crystal	symmetry	system	functional	remark	result
RePt	R-3m	-	r²SCAN	-	volume 15 Å³/atom
Ta2W6CoAl	P2/m	-	r²SCAN	the magnetic order is undecided	magnetization M 0.0 μB per atom
Ti3SnO	Cmcm	-	r²SCAN	-	shear modulus μ 48 GPa; Young's modulus 130 GPa
La3Sb3N	C2/m	(131) surface plane	r²SCAN+rVV10	-	WF 3.5 eV
ZrGa2	P63/mmc	-	r²SCAN	-	calculated density 7.51 g/cm^3; energy above the lowest-energy combination of other phases 85 meV/atom; atomization energy per atom 4.35 eV atom⁻¹; density of states at the Fermi level 0.21 per eV per atom
Sr3Bi2Al2O3	P63	-	r²SCANh	-	calculated bandgap energy 2.0 eV
Zr10C5As6	R-3m	-	r²SCAN	-	calculated density 6.69 g/cm^3; energy above the lowest-energy combination of other phases 106 meV/atom; atomization energy per atom 6.38 eV atom⁻¹; density of states at the Fermi level 0.48 per eV per atom
Zn3WO6	I-42m	-	r²SCAN+rVV10	-	calculated density 6.86 g/cm^3; energy above the lowest-energy combination of other phases 67 meV/atom; atomization energy per atom 4.96 eV atom⁻¹
Ga2Cr(BO3)3	C2/c	-	HSE06	-	enthalpy of formation -2.3 eV atom⁻¹
CuTi15C6N10	Im-3m	spin polarization neglected	r²SCAN	-	volume 10 Å³/atom
MgAl2GeAs4	I-42m	-	DD-r²SCANH with spin-orbit coupling	-	calculated bandgap energy 1.9 eV
Cs2BiInS4	P2/c	(121) surface	r²SCAN+rVV10	-	γ_surf 0.3 J/m^2
Ni10Zn8PbTe2	I4/mmm	-	r²SCAN	-	calculated density 8.83 g/cm^3; atomization energy per atom 3.33 eV atom⁻¹; density of states at the Fermi level 0.369 per eV per atom
Co3Ir3Al2	P4/mmm	(110) surface plane	r²SCAN	-	γ_surf 2.3 J/m^2
PdO2	P63mc	(10-10) surface	RPBE	-	DFT-RPBE OH adsorption energy 1.14 eV; DFT-RPBE OOH adsorption energy 4.33 eV; E_ads(OH) − E_ads(OOH) (RPBE) -3.19 eV
In3Se4S	P1	-	r²SCAN+rVV10	-	magnetization M 0.0 μB per atom